Computed values

compound & space group & case & functional & remark & result \\
\hline
zinc-blende GaSb & F-43m & Ti on Ga's site, in its lowest form at each charge & HSE06 & not checked against measurements & isotropic principal value of the elastic dipole (positive if it expands the crystal) (charge -1, Fermi level at the valence band top) 3.2 eV \\
zinc-blende ZnSe & F-43m & Ti on Zn's site, in its lowest form at each charge & DD-r2SCAN & not checked against measurements & isotropic principal value of the elastic dipole (positive if it expands the crystal) (charge +2, Fermi level at the valence band top) 6.0 eV \\
zinc-blende InP & F-43m & Bi on In's site, in its lowest form at each charge & r²SCAN & - & isotropic principal value of the elastic dipole (positive if it expands the crystal) (charge 0) 6.5 eV \\
zinc blende gallium(III) arsenide & - & interstitial Ca atom, in the lowest-energy configuration along its migration path & r²SCAN & this method missed its lab check & isotropic principal value of the elastic dipole (positive if it expands the crystal) (charge +2, Fermi level at the valence band top) 13.2 eV \\